Calculated properties

When an O atom (bonded to 2 In and 1 Ga at 1.84 to 2.16 Å) in amorphous InGaZnO₄ quenched at 270 K/ps (defect-free, melt-quenched sample 7) is calculated with LAK on r²SCAN geometries (remark: such values missed their lab check; a learned potential made the glass), the ¹⁷O quadrupolar coupling constant C_Q is 5.17 MHz.